Simulation summary

The (110) surface plane of NbPdZn2 in No. 123 (6.1-Å-thick slab) was studied in DFT (r2SCAN), where its ⟨dNN⟩ equals 2.598 Å, its geometric slab thickness excluding atomic radii equals 4.303 Å and its separation of the closest pair of atoms equals 2.532 Å. Within HISS, Sn substituting for Ti in corundum-type Ti2O3 in R-3c (1 in 16) is found to have an electronic DOS in a window of about ±0.4 eV centered on the Fermi energy of 0.075 states/eV per atom. Within DFT-PBEsol, the (100) surface of TlCuF3 in I4/mcm (8.9 Å film) is found to have a surface formation energy of 0.3 J/m². Within hybrid DFT (HSE06), the (001) surface of BaIrAs2 in Cmcm (9.0 Å film) is found to have an electronic DOS in a window of about ±0.2 eV centered on the Fermi energy of 0.443 states/eV per atom.